DFT results

HBr* on Mo(111) was studied in rev-vdW-DF2 (remark: this method missed its lab check on binding energies), where its harmonic Gibbs free energy of adsorption at 10 Pa and 200 °C equals 0.58 eV, its harmonic Gibbs free energy of adsorption at 10 Pa and 300 °C equals 0.79 eV and its harmonic Gibbs free energy of adsorption at 10 Pa and 400 °C equals 0.99 eV.